{"compound": "ZnO (zinc oxide)", "system": "point defect Be_Zn, neutral defect, directionally averaged", "method": "r2SCAN + T-matrix and Boltzmann transport", "remark": "this method missed its lab check", "lattice thermal conductivity (LTC) with 1 × 10^17 defects/cm^3 at T = 300 K [W/(m·K)]": 48.1, "300 K lattice thermal conductivity at a defect density of 1E18 cm-3 [W/(m·K)]": 48.0, "κL at 300 K with 1 × 10¹⁹ defects/cm³ [W/(m·K)]": 46.8, "300 K lattice thermal conductivity at a defect density of 1E20 cm-3 [W/(m·K)]": 38.6, "lattice thermal conductivity at 300 K for a defect concentration of 1 × 10²¹ cm⁻³ [W/(m·K)]": 18.0}
{"compound": "clean tungsten (110) surface", "system": "reaction HfI4 → HfI3* + I* at a full inhibitor layer of trimethoxy(propyl)silane (bound by Si(nPr)(OMe)3 → SiC5H13O2* + CH2O* + ½ H2; 2.0 per nm²), surface cell area 1.48 nm², p = 10 Pa", "method": "transition-state theory on optB88-vdW//r2SCAN+rVV10", "remark": "not checked against measurements; from a constrained structure, not a true saddle; the inhibitors move aside, over an unknown barrier; the product can fall back, so it assumes a further step that takes 1 s; with estimated vibrations", "log10(r_net / s⁻¹) per site at 150 °C, competing reactions neglected": -1.5, "log10(r_net / s⁻¹) per site at 250 °C, competing reactions neglected": -4.0, "log10(r_net / s⁻¹) per site at 350 °C, competing reactions neglected": -5.6}